Calculated properties

Within RPBE on rescaled r2SCAN geometries, (0001) cleavage through a layer of substitutional Te on Ru sites in ruthenium metal (P6_3/mmc, No. 194) (3.95 Te atoms/nm² (1 per 4 primitive surface cells), charge-neutral supercell, cleaved between atomic layers 2.13 Å apart) (remark: the same calculation in r2SCAN missed its lab check) is found to have a change in relaxed ideal work of fracture per Te atom (energy at the new surface minus that in the bulk, negative if embrittling) of -2.74 eV and a relative change in relaxed work of separation with respect to the pure crystal of -34.8 %.